Computed values

According to an optimally tuned hybrid (PBE-based, with a spin-orbit correction), PbAs2O6 [P-31m] has a theoretical excess of the least direct gap over the band gap, by the optimally tuned hybrid of 0.37 eV.

According to an optimally tuned hybrid (PBE-based, with a spin-orbit correction), Ag3AsS4 (silver thioarsenate) [Pmn21] has a theoretical excess of the least direct gap over the band gap, by the optimally tuned hybrid of 0.00 eV.

At the an optimally tuned hybrid (PBE-based, with a spin-orbit correction) level, RbSnS4 [P21/c] shows a theoretical excess of the least direct gap over the band gap, by the optimally tuned hybrid of 0.05 eV.

At the an optimally tuned hybrid (PBE-based) level, hexagonal lithium peroxide shows a theoretical excess of the least direct gap over the band gap, by the optimally tuned hybrid of 0.00 eV, a tuned share of exact exchange at short range of 42.8 % and a spread of the Wannier function that it's tuned on of 1.65 Å².